## Ni2InSb [Pmn2_1], (100)-oriented surface, 5.7 Å film
RPBE results
theoretical band gap: 0.00 eV

## Ta2WSi6 [C222], (001)-oriented surface, 19.6 Å film
r2SCAN meta-GGA results
theoretical band gap: 0.00 eV

## HfSnS2Se2 [P2/m], atomically thin sheet, 1 layer
r2SCAN+rVV10 results
theoretical band gap: 0.00 eV

## LaYSc2O6 [R3]
HSEsol results
theoretical band gap: 5.77 eV

## diamond cubic Si, (111)-oriented surface, 6.3 Å film, hydrogen-capped
r2SCAN meta-GGA results
theoretical band gap: 1.65 eV
expt.: bulk Si (Fd-3m): band gap 1.11 eV (indirect)

## TlI [Cmcm], sheet, 4 layers
rev-vdW-DF2 results
theoretical band gap: 2.09 eV
expt.: bulk TlI (Cmcm): band gap 2.8 eV

## CrSn2 [P6_222], (0001)-oriented surface, 12.4 Å film
DFT (PBE) results
theoretical band gap: 0.00 eV

## CdMg2ZnSe4 [P-42m]
WC results
theoretical band gap: 1.41 eV